First-principles data

At the GGA-PBE level, Hg4SnGeSe8 (C2) (+1.2% uniaxial strain along [010]) shows a lattice parameter along the a axis of 8.275 Å, a lattice constant b of 11.99 Å, a c of 8.278 Å, a volumetric mass density of 6.573 g/cm^3, a ⟨d_NN⟩ of 2.563 Å and a min. Sn–1NN distance of 2.583 Å.